GaSbO4 (space group No. 65) by DFT-r2SCAN => mean on site force constant (Ga) 256 N/m, mean on site force constant (Sb) 597 N/m, mean on site force constant (O) 261 N/m
CaCO3 (space group No. 150) by DFT-r2SCAN => mean on site force constant (Ca) 131 N/m, mean on site force constant (C) 899 N/m, mean on site force constant (O) 388 N/m
Cu3TaTe4 (space group P-43m) by r²SCAN+rVV10 => mean on site force constant (Cu) 80 N/m, mean on site force constant (Ta) 285 N/m, mean on site force constant (Te) 142 N/m
NiAl2S4 (space group P4122) by DFT-r2SCAN => mean on site force constant (Ni) 119 N/m, mean on site force constant (Al) 163 N/m, mean on site force constant (S) 156 N/m